DFT results

[r2SCAN+rVV10 shifted to the HSE06 gap] BaAg2GeTe3S in P1: RI at 589 nm (vibration direction 34° from a) = 3.15, refractive index (589 nm, 52° from c) = 3.50, refractive index n at 36° from [010] (λ = 589 nm) = 3.69
[r2SCAN+rVV10] Tl2TeOF4 in Cmcm: mean atomic volume = 18.2 Å^3/atom